DFT results

| crystal | symmetry | functional | formation energy from the elements [eV/atom] |
|---|---|---|---|
| Cs2KInBr3Cl | Pm | PBEsol | -1.60 |